Calculated properties

* Sc2InGaO6 in Cm, no. 8, +2.4% (001) biaxial strain: SevenNet-0+D3(BJ) (machine-learned potential) energy relative to the unstrained cell 8.012 meV/atom, mean in-plane stress, positive in tension 4.425 GPa
* TiRhAl2 in I4/mmm, no. 139: SevenNet-0 (machine-learned potential) (remark: doubtful) shear modulus (Hill average) 17.07 GPa, Young's modulus (Hill average) 49.40 GPa, elastic constant C11 201.6 GPa, elastic constant C12 108.3 GPa, elastic constant C13 152.6 GPa, elastic constant C33 157.0 GPa